crystal  case  theory  remark  change in the mean O 1s − In 3d binding energy difference relative to crystalline In2O3 [eV]  change in mean [BE(O 1s) − BE(Ga 2p)] vs. crystalline β-Ga2O3 [eV]  change in the mean O 1s − Zn 2p binding energy difference relative to crystalline ZnO [eV]
amorphous InGaZnO4 of low density (5.53 g/cm³)  defect-free, quenched sample 7  LAK ΔSCF on r2SCAN geometries  such values missed their lab check; a learned potential made the glass  0.03  -0.31  -0.35